{"compound": "monoclinic HfO₂", "system": "Ca_{Hf}-S_{O} associate, +2 charge state, on the oxygen site with 3 hafnium neighbors between 2.04 and 2.14 Å", "method": "r2SCAN", "Bader charge of one O atom 1.4 Å from the defect center [e]": -1.28, "Bader charge of one O atom 1.6 Å from the defect center [e]": -1.25, "Bader charge of one Hf atom 2.7 Å from the defect center [e]": 2.58, "Bader charge of one O atom 2.8 Å from the defect center [e]": -1.35, "Bader charge of one O atom 3.0 Å from the defect center [e]": -1.34, "Bader charge of one O atom 3.1 Å from the defect center [e]": -1.35}